Compound; Space group; System; Theory; Remark; Q (V_Ti mechanism, equilibrium, Ti-rich, from the most stable site) [eV]; B-rich equilibrium activation enthalpy of diffusion via V_Ti, with its most stable site as the zero of energy [eV]
TiB2; P6/mmm; dissolved Be, rich limits set by the pure elements or spontaneous vacancies, ignoring other compounds; r2SCAN; "this method missed its lab check; may not be converged with the cell's size; this route is in doubt"; 14.75; 6.61